[r2SCAN+rVV10] Cs3LaSm2S6 (space group C2/m): Sm–S nearest-neighbor distance = 2.83 Å, La–S nearest-neighbor distance = 2.90 Å, Cs–S nearest-neighbor distance = 3.46 Å
[DFT-r2SCAN] PdGaSb (space group No. 216): Pd–Ga nearest-neighbor distance = 2.71 Å, Pd–Sb nearest-neighbor distance = 2.71 Å
[r2SCAN+rVV10] RbIn4I5 (space group No. 87): In–I nearest-neighbor distance = 3.42 Å, Rb–I nearest-neighbor distance = 3.48 Å
[DFT-r2SCAN] YSc3Fe (space group No. 221): Sc–Fe nearest-neighbor distance = 2.47 Å, Y–Sc nearest-neighbor distance = 3.49 Å
[DFT-r2SCAN] ZrRu6Al5 (space group No. 71): Ru–Al nearest-neighbor distance = 2.57 Å, Zr–Ru nearest-neighbor distance = 2.68 Å
[DFT-r2SCAN] Mn2PdAl3 (space group No. 123): Mn–Al nearest-neighbor distance = 2.64 Å, Pd–Al nearest-neighbor distance = 2.65 Å
[DFT-r2SCAN] HfPd8Al2 (space group No. 71): Pd–Al nearest-neighbor distance = 2.53 Å, Hf–Pd nearest-neighbor distance = 2.71 Å
[r2SCAN+rVV10] YIn2GaI6 (space group No. 146): Y–I nearest-neighbor distance = 3.01 Å, Ga–I nearest-neighbor distance = 3.17 Å, In–I nearest-neighbor distance = 3.47 Å